DFT results

With LDA, we obtain for B2 AgF ((001) biaxial strain, ε∥ = +2%, ε⊥ = 0) a lowest optical phonon at the zone centre (negative if imaginary) of 146.4 cm⁻¹.
With PBE, we obtain for orthorhombic FeNiB2 in Amm2 (-1.5% axial strain in the [100] direction) a density of states within about 0.2 eV of the Fermi level of 0.378 states/eV per atom, a mean Fermi velocity of 3.523 10⁵ m/s, a spin polarisation near the Fermi level of 7.77 %, a largest spin moment on one atom of 1.220 μB, an energy relative to the unstrained cell of 1.705 meV/atom and a uniaxial stress, positive in tension of -4.596 GPa.
With PBEsol, we obtain for trigonal ordered Ga0.5Al0.5Bi in P3m1 ((0001) biaxial strain, ε∥ = +3%, ε⊥ = 0) an energy relative to the unstrained cell of 16.88 meV/atom and a mean in-plane stress, positive in tension of 2.704 GPa.
With PBE, we obtain for tetragonal TiMoC in I-4m2 ((001)-plane biaxial strain: +0.5%) a strain normal to the (001) plane of -0.466 %.
With PBEsol, we obtain for monoclinic GeSiCSn in Pm ((010)-plane biaxial strain: -0.5%) a volume of 18.0 Å³ per atom.
With r2SCAN, we obtain for tetragonal RuNiGe2 in P4/mmm a volume of 13.1 Å³ per atom.
Calculations on orthorhombic Ti3Co2Ge2Si in Cmcm with PBE yield a net moment of 0.00 μB per atom.
Calculations on a two-dimensional crystal of BiSbSe3 (in-plane strain: +1%, biaxial) with PBEsol yield an ionization potential of 5.68 eV.
Calculations on hexagonal ordered W0.5Mo0.5STe in P-6m2 (shear strain of +0.75% between the [11-20] and [0001] directions) with PBE+D3(BJ) yield a mean distance to the nearest neighbour of 2.566 Å, a shortest distance from Te to its first shell of neighbours of 2.689 Å and a longest distance from Te to its first shell of neighbours of 2.690 Å.
With PBE, we obtain for a two-dimensional crystal of GaS (in the GaSe lattice) an ionization potential of 6.03 eV.
With rVV10, we obtain for monoclinic Ti7NiSi8 in Cm (remark: doubtful: it includes the strain energy of another functional's geometry) an energy of formation of -0.53 eV per atom.
With LDA, we obtain for tetragonal PbZrO2Se in P4/mmm a bulk modulus of 120 GPa.
With PBE, we obtain for FePtNi2 in P-6m2 (+1.2% uniaxial strain along [1-100]) a net moment of 1.07 μB per atom.
Calculations on trigonal ordered InTe0.25Se0.25S0.5 in P3m1 ((0001)-plane biaxial strain: +1.5%) with PET-MAD-S 1.6+D3(BJ) (machine-learned potential) yield an energy relative to the unstrained cell of 3.182 meV/atom and a mean in-plane stress, positive in tension of 1.137 GPa.
Calculations on monoclinic MgSnC2N4 in C2/m with PBE yield a hole mass (harmonic mean over directions) of 0.361 m_e.
With LDA, we obtain for hexagonal ZrNiAl in P-62m ((0001)-plane biaxial strain: -4.5%) a density of states within about 0.2 eV of the Fermi level of 0.796 states/eV per atom.
With LDA, we obtain for rhombohedral ordered Sn0.375Si0.625 in R3m (remark: doubtful: it includes the strain energy of another functional's geometry) an energy of formation of 0.17 eV per atom.
Calculations on a two-dimensional crystal of TaSnSe4 (in-plane strain: +2.4%, biaxial) with revPBE yield a density of states within about 0.2 eV of the Fermi level of 0.273 states/eV per atom.
Calculations on orthorhombic ordered In0.2Ga0.6Al0.2Sb in Imm2 with MACE-MPA-0 (machine-learned potential) yield a volume of 31.0 Å³ per atom.
With r2SCAN, we obtain for WNi in P4/mmm (-1.2% biaxial strain in the (001) plane) (remark: doubtful: the average over energy may be far from the value at the Fermi level itself, and can even change the other way) a density of states within about 0.2 eV of the Fermi level of 0.960 states/eV per atom.
Calculations on IrRhCu6 in P-6m2 (+2.4% biaxial strain in the (0001) plane) with PBEsol yield a calculated band gap of 0.00 eV.
With LDA, we obtain for tetragonal PbCaHf2O6 in P4/mmm (remark: doubtful) a mean electron mass of 0.70 electron masses.
With PBE, we obtain for monoclinic Sc2GaN3 in C2/m a volume of 11.0 Å³ per atom.
With PBE, we obtain for orthorhombic ZrSi4C4Sn in Imm2 an energy of formation of 0.07 eV per atom.
With PBE, we obtain for orthorhombic YSc2InN4 in Cmme (remark: doubtful: it includes the strain energy of another functional's geometry) an energy relative to the I-4m2 order of -5.732 meV/atom.
With RPBE, we obtain for rhombohedral ordered CdGe0.5Si0.5O3 in R3 (remark: doubtful: it includes the strain energy of another functional's geometry) an energy of formation of -1.47 eV per atom.
Calculations on rhombohedral PdCoOSe in R3m (-1.5% axial strain in the [0001] direction) with PBEsol yield a lattice constant a of 3.125 Å, a lattice constant c of 19.47 Å, a density of 7.874 g/cm³, a mean distance to the nearest neighbour of 2.041 Å, a shortest distance from Co to its first shell of neighbours of 2.013 Å and a longest distance from Co to its first shell of neighbours of 2.230 Å.
With PBEsol, we obtain for rhombohedral CoGe in R-3m a density of states within about 0.2 eV of the Fermi level of 0.821 states/eV per atom, a mean Fermi velocity of 3.478 10⁵ m/s, a spin polarisation near the Fermi level of -18.77 % and a largest spin moment on one atom of 0.248 μB.
With MACE-MPA-0 (machine-learned potential), we obtain for tetragonal Fe2Co3Ni3 in P4mm a lowest optical phonon at the zone centre (negative if imaginary) of 133.4 cm⁻¹.
Calculations on monoclinic PtPdSi2 in Cc with PET-MAD-S 1.6 (machine-learned potential) yield a shear modulus (Hill average) of 71.33 GPa, a Young's modulus (Hill average) of 186.6 GPa, a highest zone-centre vibration of the computed cell of 390.2 cm⁻¹, an energy relative to the P21/m order of -3.188 meV/atom, a Poisson's ratio (Hill average) of 0.308 and a longitudinal speed of sound in a polycrystal of 5.078 km/s.
Calculations on InGa2AlS6 in R3 with WC yield a mean electron mass of 0.12 electron masses.
With PBE0@PBE, we obtain for cubic ordered Sn0.5Si0.5O2 in F-43m (in the GeSiO4 lattice) a calculated band gap of 6.90 eV.